Simulation summary

| Compound | Symmetry | Case | Method | Remark | Result |
|---|---|---|---|---|---|
| ScAuCu | Cmcm | on the lattice of ScNiCu | HSE03 | - | N(E) within ~0.2 eV of EF 0.380 states/eV per atom |
| orthorhombic In2Ga4AlP7 | Imm2, no. 44 | +1% uniaxial strain parallel to [100] | PBEsol | doubtful | static dielectric constant ε0 12.9 |
| monoclinic Al3InS6 | Cm, no. 8 | +2% biaxial strain parallel to (001) | r2SCAN | - | elastic strain energy 4.851 meV/atom; average in-plane stress (tensile positive) 1.472 GPa |
| GaAl5N3As3 | P3m1 | - | r2SCAN+SOC | - | V/N 16.0 Å^3/atom |